{"formula": "Mg3IrO5", "sg": "C2/m", "xc": "r2SCAN", "formation energy per atom [eV/atom]": -2.19}
{"formula": "V2Cu5O10", "sg": "P-3m1", "xc": "r²SCAN+U", "formation energy per atom [eV/atom]": -1.41}
{"formula": "CoMn2O5", "sg": "Cmcm", "xc": "r²SCAN+U", "volume per atom [Å³/atom]": 10.6}
{"formula": "FeYGeSi", "sg": "Cmcm", "xc": "r2SCAN", "incompressibility [GPa]": 108}